| crystal | space group | system | theory | remark | result |
|---|---|---|---|---|---|
| H5NF2 | Imm2 | - | PET-MAD-S 1.6+D3(BJ) (machine-learned potential) | without LO-TO splitting | top zone-centre optical mode 3377 cm-1 |
| SnPtS4 | P-3m1 | uniaxially strained by +1.5% along [1-100] | PET-OMat-S+D3(BJ) (machine-learned potential) | - | average volume per atom 20 Å³ per atom |
| Sr2MgPbTe4 | P2/m | - | DFT-PBEsol | - | effective mass of electrons 0.32 m₀ |
| chromium monoboride | Pnma | - | DFT-PBEsol | without LO-TO splitting | top zone-centre optical mode 835 cm-1 |